{"compound": "rhombohedral ordered Si0.3Ge0.7", "space_group": "R3m, rhombohedral", "system": "+1% isotropic strain within the (0001) plane", "method": "DFT (PBEsol)", "calculated minimum direct band gap [eV]": 0.239}
{"compound": "In3Ga2As5", "space_group": "R3m", "method": "HSE06 hybrid DFT", "calculated minimum direct band gap [eV]": 0.358}
{"compound": "InAl2N3", "space_group": "P3m1", "system": "-3% uniaxial strain along [0001]", "method": "DD-RSH-CAM", "calculated minimum direct band gap [eV]": 2.947}
{"compound": "orthorhombic ordered Ge0.5Si0.5O2", "space_group": "Cmmm, orthorhombic", "system": "+1% isotropic strain within the (001) plane", "method": "r²SCANh", "calculated minimum direct band gap [eV]": 4.844}